Computed values

Compound; Symmetry; Theory; Calculated direct gap Eg^dir [eV]
Li4As2Se3; P2/c; HSE06; 2.40